formula  symmetry  method  resistivity at 300 K [μΩ cm]
B2 CoGa  Pm-3m  GGA-PBEsol  7.5